{"compound": "ZrSiO4", "space_group": "I41/amd", "system": "Cl migration by the vacancy mechanism, zircon-type, on O's site, paired with a vacancy of O, charge +1", "method": "r2SCAN", "remark": "only the highest hops were relaxed with spin polarisation", "Em (along [1 0 0] and possibly other directions) [eV]": 4.09}
{"compound": "wurtzite AlN", "system": "interstitial Cr (Crᵢ) diffusion, q=0", "method": "r2SCAN", "remark": "only the highest hops were relaxed with spin polarisation; At the saddle of hop 1, ⟨S²⟩ is above 1, so a quintet or higher spin is mixed in too; At the saddle of hop 1 the triplet is lower still, by 0.20 eV, so the defect may change its spin there; Yamaguchi's spin projection, with the triplet's ⟨S²⟩ of 2.65, would put the pure singlet at the saddle of hop 1 at roughly 2.3 eV; If the spin changes on the way, to 4 unpaired electrons, the barrier in r2SCAN could be as low as 1.31 eV; If the spin changes on the way, to 2 unpaired electrons, the barrier in r2SCAN in the smaller cell could be as low as 1.58 eV", "Em (along [0 1 0] and possibly other directions) [eV]": 1.97}
{"compound": "α-quartz SiO₂", "system": "migration of the F_O–V_O pair, q=+1", "method": "r2SCAN", "remark": "With closed shells: r2SCAN's barrier changed by +0.31 eV from the smaller supercell to the larger, so it may not be converged in the cell's size; With closed shells: The r2SCAN search in 72 sites also met a path whose top is at only about 4.1 eV; only the highest hops were relaxed with spin polarisation", "Em (along [1 1 0] and possibly other directions) [eV]": 4.58, "maximum E_saddle among steps that move the dopant [eV]": 4.18}
{"compound": "GeO2", "space_group": "P3121", "system": "Zr migration by the interstitial mechanism, α-quartz, charge +2", "method": "r2SCAN", "remark": "only the highest hops were relaxed with spin polarisation", "Em (along [0 0 1] and possibly other directions) [eV]": 2.10}
{"compound": "3R-MoSe₂", "space_group": "No. 160", "system": "interstitial Se (Seᵢ) diffusion, path: the easiest", "method": "HSE06 on a learned potential's paths", "activation barrier for hopping [eV]": 0.30}
{"compound": "corundum Al₂O₃", "system": "migration of the C_O–V_O pair, q=-2", "method": "r2SCAN", "remark": "only the highest hops were relaxed with spin polarisation", "Em (along [2 2̄ 1] and possibly other directions) [eV]": 4.79}
{"compound": "BN", "space_group": "P63/mmc", "system": "S migration by the vacancy mechanism, hexagonal, on N's site, paired with a vacancy of N, charge +2", "method": "r2SCAN", "remark": "The guest and the vacancy have formal charges of one sign, so they may repel, and be kept together only by the definition; only the highest hops were relaxed with spin polarisation", "Em (along [0 0 1] and possibly other directions) [eV]": 5.00}
{"compound": "V₂MgO₄", "space_group": "No. 88", "system": "interstitial Mg (Mgᵢ) diffusion, ion charge: 2, path: the easiest", "method": "r²SCAN+U on a learned potential's paths", "activation barrier for hopping [eV]": 0.31}
{"compound": "NiO", "space_group": "No. 225", "system": "Ni vacancy (V_Ni) diffusion, ion charge: 2, path: the easiest", "method": "r²SCAN+U on a learned potential's paths", "activation barrier for hopping [eV]": 1.77}
{"compound": "hexagonal La₂O₃", "system": "interstitial As (Asᵢ) diffusion, q=+3", "method": "HSE06", "Em in the (0 0 1) plane [eV]": 2.20}
{"compound": "rock-salt MgO", "system": "interstitial La (Laᵢ) diffusion, q=+3", "method": "r2SCAN", "remark": "The forms with the most distant displaced atom had only the larger supercell's lighter search, so a lower path is likelier than usual; Form A was met only in that search, so a lower form is likelier than usual too; In r2SCAN a form with the displaced Mg atom 7.5 Å from the guest lies within 0.3 eV of form A, so the defect may break up before it travels", "3D migration energy barrier Em [eV]": 3.81}